First-principles data

r2SCAN meta-GGA run on LaSc₂S₄ [Cmcm] finished: lanthanum 5d occupation number per atom = 1.8, lanthanum 4f occupation number per atom = 0.2, centroid of the occupied La 4f PDOS (EF = 0) = -3.34 eV, scandium 3d occupation number per atom = 1.7, sulfur 3p occupation number per atom = 4.7, centroid of the occupied S 3p PDOS (EF = 0) = -4.64 eV
r2SCAN meta-GGA run on PbCdAs2O7 [P-1] finished: lead 6s occupation number per atom = 1.9, mean energy of the filled lead 6s states measured from the valence band edge = -4.75 eV, lead 6p occupation number per atom = 0.8, mean energy of the filled lead 6p states measured from the valence band edge = -2.93 eV, cadmium 4d occupation number per atom = 9.9, mean energy of the filled cadmium 4d states measured from the valence band edge = -6.05 eV
r2SCAN meta-GGA run on BaZnIn₂Sn [Imm2] finished: indium 5p occupation number per atom = 2.5, centroid of the occupied In 5p PDOS (EF = 0) = -2.88 eV, tin 5s occupation number per atom = 1.5, centroid of the occupied Sn 5s PDOS (EF = 0) = -7.22 eV, tin 5p occupation number per atom = 3.1, centroid of the occupied Sn 5p PDOS (EF = 0) = -2.82 eV
r2SCAN meta-GGA run on TiPdAl₂ [P4/mmm] finished: titanium 3d occupation number per atom = 3.0, centroid of the occupied Ti 3d PDOS (EF = 0) = -1.59 eV, palladium 4d occupation number per atom = 9.2, centroid of the occupied Pd 4d PDOS (EF = 0) = -3.78 eV, aluminum 3p occupation number per atom = 2.3, centroid of the occupied Al 3p PDOS (EF = 0) = -3.39 eV
r2SCAN+rVV10 run on BaCeCuTeS₂ [Cmcm] finished: barium 5p occupation number per atom = 6.0, mean energy of the filled barium 5p states measured from the valence band edge = -13.90 eV, cerium 5d occupation number per atom = 1.8, cerium 4f occupation number per atom = 1.3, mean energy of the filled cerium 4f states measured from the valence band edge = -0.23 eV, copper 3d occupation number per atom = 9.8
r2SCAN meta-GGA run on NaCuMgF₆ [P312] finished: copper 3d occupation number per atom = 8.7, mean energy of the filled copper 3d states measured from the valence band edge = -3.03 eV, fluorine 2p occupation number per atom = 5.7, mean energy of the filled fluorine 2p states measured from the valence band edge = -1.82 eV
r2SCAN meta-GGA run on CmSF [P4/nmm] finished: fluorine 2p occupation number per atom = 5.5, mean energy of the filled fluorine 2p states measured from the valence band edge = -5.58 eV
r2SCAN meta-GGA run on Nb₂Au₂Al [Cmmm] finished: niobium 4d occupation number per atom = 4.3, centroid of the occupied Nb 4d PDOS (EF = 0) = -2.07 eV, gold 5d occupation number per atom = 9.5, centroid of the occupied Au 5d PDOS (EF = 0) = -5.37 eV, aluminum 3p occupation number per atom = 2.3, centroid of the occupied Al 3p PDOS (EF = 0) = -3.42 eV
r2SCAN meta-GGA run on Li2MgPt2Si2 [R-3m] finished: platinum 5d occupation number per atom = 9.2, centroid of the occupied Pt 5d PDOS (EF = 0) = -3.98 eV, silicon 3p occupation number per atom = 3.3, centroid of the occupied Si 3p PDOS (EF = 0) = -3.58 eV
r2SCAN meta-GGA run on Sc2Pt12Ge7 [P-6] finished: scandium 3d occupation number per atom = 1.7, centroid of the occupied Sc 3d PDOS (EF = 0) = -2.52 eV, platinum 5d occupation number per atom = 9.0, centroid of the occupied Pt 5d PDOS (EF = 0) = -3.92 eV, germanium 4s occupation number per atom = 1.4, centroid of the occupied Ge 4s PDOS (EF = 0) = -10.06 eV
r2SCAN meta-GGA run on Ba2PtZn3Ga4 [P-4m2] finished: barium 5p occupation number per atom = 6.0, centroid of the occupied Ba 5p PDOS (EF = 0) = -13.40 eV, platinum 5d occupation number per atom = 9.1, centroid of the occupied Pt 5d PDOS (EF = 0) = -3.26 eV, zinc 3d occupation number per atom = 10, centroid of the occupied Zn 3d PDOS (EF = 0) = -7.39 eV
r2SCAN+U run on BaSr₇Co₂Fe₆O₂₄ [Amm2] finished: oxygen 2p occupation number per atom = 5.1, centroid of the occupied O 2p PDOS (EF = 0) = -2.48 eV
r2SCAN meta-GGA run on CaY₅ [P6̄2m] finished: yttrium 4d occupation number per atom = 2.1, centroid of the occupied Y 4d PDOS (EF = 0) = -0.98 eV
r2SCAN+rVV10 run on K3Pr2HoTe6 [C2/m] finished: potassium 3p occupation number per atom = 6.0, mean energy of the filled potassium 3p states measured from the valence band edge = -13.67 eV, praseodymium 5d occupation number per atom = 1.9, holmium 5d occupation number per atom = 1.8, tellurium 5s occupation number per atom = 1.7, mean energy of the filled tellurium 5s states measured from the valence band edge = -10.00 eV
r2SCAN meta-GGA run on YNi₃Ga₂ [P6/mmm] finished: yttrium 4d occupation number per atom = 2.1, centroid of the occupied Y 4d PDOS (EF = 0) = -3.01 eV, nickel 3d occupation number per atom = 8.9, centroid of the occupied Ni 3d PDOS (EF = 0) = -2.19 eV, gallium 4s occupation number per atom = 1.2, centroid of the occupied Ga 4s PDOS (EF = 0) = -7.38 eV
r2SCAN meta-GGA run on Cu3Ta7O19 [P63/m] finished: copper 3d occupation number per atom = 9.7, mean energy of the filled copper 3d states measured from the valence band edge = -1.10 eV, tantalum 5d occupation number per atom = 2.3, mean energy of the filled tantalum 5d states measured from the valence band edge = -5.80 eV, oxygen 2p occupation number per atom = 4.9, mean energy of the filled oxygen 2p states measured from the valence band edge = -4.55 eV